Computed values

* [Zr(C2H3O2)(OH)(H2O)5]²⁺(aq), dodecahedral, singlet, ligand bound by 2 carboxyl O; ligand, in any protonation state: acetate: B3LYP-D4/C-PCM with no outer waters Zr–O(carboxy) bond length, shortest 2.225 angstrom, d_max(Zr–O_carboxyl) 2.332 angstrom, Zr–OH bond length 1.969 angstrom, shortest zirconium–water bond length 2.250 angstrom, largest Zr–Ow bond distance 2.293 angstrom